crystal & space group & system & method & remark & net spin within the atom's Voronoi cell [electrons] \\
\hline
diamond cubic Si & Fd-3m & interstitial C next to interstitial O, charge +1, spin 1/2, about Cs symmetry, nucleus: Si with 4 Si at 2.32 to 2.36 Å, 3.42 Å from the atom with the most spin, mean of 2 alike & PBEsol on HSE06 geometries & sensitive to the k-mesh & 0.026 \\